First-principles data

Y₂Ir₃PdGa₄ (P4̄m2, #115), neutral antisite Pd on the Ir sublattice (4-fold site), 30-atom simulation cell, with respect to the elemental phases by PET-OMat-S (machine-learned potential) → formation energy -0.26 eV
NbAu2 (Cmcm), (001) surface, 12.0 Å film by SOGGA → DOS within ~0.2 eV of EF 0.567 states/eV per atom